When Rh2As2SeS (Pm) is calculated with LDA (remark: doubtful: it includes the strain energy of another functional's geometry), the ΔE_mix vs. Pmn21 RhAsS and Pmn21 RhAsSe is 11.49 meV per atom.